Computed values

Crystal  Symmetry  Method  Remark  Mixing enthalpy with respect to Im-3 CsLi3Ta4S12 and Im-3 CsLi3Nb4S12 [meV atom⁻¹]
CsLi3TaNb3S12  R-3  r2SCAN meta-GGA  doubtful: the cell and its end members may not have kept one structure  -0.295
CsLi3Ta2Nb2S12  C2/m  r2SCAN meta-GGA  doubtful: the cell and its end members may not have kept one structure  -0.379